First-principles data

| formula | symmetry | system | functional | remark | result |
|---|---|---|---|---|---|
| LuSi | Cmcm, no. 63 | 0.2 at.% Lu-rich | r2SCAN + dilute-defect thermodynamics | this method missed its lab check on diffusion in compounds | effective activation energy of Lu vacancy diffusion along the c axis at 300 °C (formation + migration) 6.11 eV; effective activation energy of Si vacancy diffusion along the c axis at 300 °C (formation + migration) 1.26 eV; apparent c-axis diffusion activation energy at 300 °C, Lu antisite–vacancy complex mechanism, formation plus migration 2.34 eV; effective diffusion activation energy parallel to c at 300 °C, divacancy mechanism, including formation and migration terms 4.86 eV; effective activation energy of Lu interstitial diffusion along the c axis at 300 °C (formation + migration) 6.25 eV; effective activation energy of Si interstitial diffusion along the c axis at 300 °C (formation + migration) 6.19 eV |
| Al3Lu | Pm-3m | 0.2 at.% excess Al | PBEsol + dilute-defect thermodynamics | the same calculation in r2SCAN missed its lab check on diffusion in compounds; a lower path may exist | E$_{a}$,eff(V_Lu, 300 °C), formation plus migration 3.77 eV; Q$_{eff}$ (300 °C, Al antisite-vacancy pair, formation + migration) 3.47 eV; total effective activation energy for diffusion by vacancy pairs (divacancies) at 300 °C, formation plus migration 3.74 eV; effective activation energy for diffusion via the Lu interstitial at 300 °C (formation + migration) 5.52 eV |